Calculated properties

When a neutral Ga vacancy (site 4 of 5) in Ga5AlN6 (Cm) (36-atom cell) is calculated with DFT (PBE), the average outward breathing displacement of the defect's nearest neighbours is 0.197 angstrom and the largest displacement of a host atom is 0.219 angstrom.

We ran r2SCAN meta-GGA on BiCuOTe (100) (P4/nmm) (8.0 Å slab) and found that its electron affinity (EA) is 3.63 eV.

When MoWB8 (P-1) is calculated with PW91, the calculated E$_{gap}$ is 0.00 eV.

When InNiPdSb (100) (Pmn2$_1$) (5.5 Å slab) is calculated with r2SCAN meta-GGA, the mean nearest-neighbour distance is 2.538 angstrom, the film thickness t from the outermost nuclear positions is 3.796 angstrom and the separation of the closest pair of atoms is 2.435 angstrom.

We ran DFT (PBEsol) on neutral V$_\text{Si}$ (next to 2 Ni and 2 Si) in Hf$_2$NiSi$_8$Ti (Pm) (24-atom supercell) and found that its N(E) within ~0.4 eV of E$_F$ is 0.387 states/eV per atom.

We ran DFT (PBEsol) on CoPd (11-20) (R-3m) (5.3 Å slab) (remark: doubtful) and found that its spin polarization P close to the Fermi level is -76.84 %.

When La$_4$N$_2$Se$_3$ (100) (Pnnm) (14.4 Å slab) is calculated with HSEsol, the VBM depth below vacuum is 3.63 eV.

When AlGaInP$_3$ (11-20) (P3m1) (5.9 Å slab) is calculated with PBEsol+D3(BJ), the electron affinity (EA) is 4.95 eV.

When neutral Se$_\text{i}$ in Hf$_2$Se$_6$Ti (C2/m) (27-atom supercell) is calculated with r2SCAN+D3(BJ), the N(E) within ~0.4 eV of E$_F$ is 0.072 states/eV per atom.

We ran PBE+D3(BJ) on AsIn$_3$PSb (11-20) (P3m1) (8.7 Å slab) (remark: doubtful: it includes the strain energy of another functional's geometry) and found that its surface energy per unit area is 0.57 J m⁻².

When LiBe2PbGe (P4/nmm) is calculated with WC, the N(E) within ~0.4 eV of E$_F$ is 0.185 states/eV per atom.

We ran HSE06 hybrid DFT on the (100) surface of GeSi2 (C2/m) (5.8 Å film, hydrogen-capped) and found that its electron affinity (EA) is 3.05 eV.

We ran DFT (PBEsol) on N$_2$NbTi (001) (I4$_1$/amd) (6.4 Å slab) and found that its mean nearest-neighbour distance is 2.069 angstrom, its film thickness t from the outermost nuclear positions is 4.541 angstrom and its separation of the closest pair of atoms is 1.949 angstrom.

When a sheet of In$_2$S$_3$ is calculated with HSE06 hybrid DFT, the calculated E$_{gap}$ is 1.89 eV.

When Ge$_2$Mo (010) (Pnma) (5.2 Å slab) is calculated with r2SCAN meta-GGA (remark: doubtful: it includes the strain energy of another functional's geometry), the surface energy per unit area is 1.81 J m⁻².

When IrNiPt$_6$Si$_8$ (Cm) is calculated with PET-OMat-S (machine-learned potential), the formation enthalpy is -0.66 eV atom⁻¹.

We ran DFT (PBEsol) on FeNbO$_4$ (Cmmm) (remark: not the ground state; doubtful) and found that its N(E) within ~0.2 eV of E$_F$ is 0.282 states/eV per atom and its spin polarization P close to the Fermi level is -27.42 %.

When rock-salt InP (110) (9.8 Å slab) is calculated with DFT (PBE), the N(E) within ~0.2 eV of E$_F$ is 0.536 states/eV per atom.

We ran DFT-LDA on a sheet of ordered GeS$_{0.5}$Se$_{0.5}$ (P2$_1$/m) (number of layers: 1) and found that its electron effective mass m* is 0.27 m₀.

When neutral H$_\text{i}$ in TeZn (I-4m2) (32-atom simulation cell, +1.6% equibiaxial strain parallel to (001)) is calculated with DFT (PBEsol), the net μ$_{spin}$ per cell is 1 Bohr magnetons and the highest spin moment of any atom is 0.134 Bohr magnetons.

We ran DFT (PBE) on the (11-20) surface of In3NAsSb (P3m1) (8.3 Å film) and found that its electron affinity (EA) is 4.43 eV.

We ran DFT (PBE) on neutral O$_\text{i}$ in LaNb$_2$O$_8$Sc (I-4) (pure-element reservoirs, 24-atom supercell) and found that its ΔE$_f$ is 2.69 eV.

When a sheet of ordered Sn$_{0.5}$Ge$_{0.5}$Se (Pmc2$_1$) (N = 2 layers) is calculated with DFT-LDA (remark: doubtful), the electron affinity (EA) is 3.61 eV.

We ran optB88-vdW on CaSiTe$_3$ (R3m) and found that its N(E) within ~0.2 eV of E$_F$ is 0.758 states/eV per atom.